According to B3LYP-D4/C-PCM, the third transition state in the aqueous cleavage of the Hf-O bond of HfF3-OSi(OH)3 (a cluster model of a silicate of Hf) by HF2⁻ (3 further explicit waters, etchant at 1 mol/L, a path on which the metal first binds the new group; at this point: Hf-O breaks) has a d(Hf–O) for the bond to the leaving group of 2.982 angstrom and an imaginary-mode frequency νi (magnitude) of 131 cm⁻¹.
At the B3LYP-D4/C-PCM level, the third transition state in the aqueous cleavage of the Hf-O bond of Hf(OH)3-OTi(OH)3 (a cluster model of doped or mixed HfO2) by HF2⁻ (3 further explicit waters, etchant at 1 mol/L, a path on which the metal first binds the new group; at this point: 3 H transfers) shows a d(Hf–O) for the bond to the leaving group of 2.092 angstrom and an imaginary-mode frequency νi (magnitude) of 693 cm⁻¹.